Simulation summary

Compound & Space group & Theory & Drude plasma energy ħΩ_p [eV] & Root mean square (RMS) electron velocity on the Fermi surface [×10⁵ m/s] & ρ$_0$ × λ [×10⁻¹⁶ Ω m²] & Minimum plasma energy ħω_p [eV] & ω$_p$,max [eV] & ρλ along the most favorable axis [×10⁻¹⁶ Ω m²] \\
\hline
CrMn$_2$Fe$_4$ & P1, No. 1 & r2SCAN & 2.84 & 2.67 & 19.2 & 2.40 & 3.10 & 15.8 \\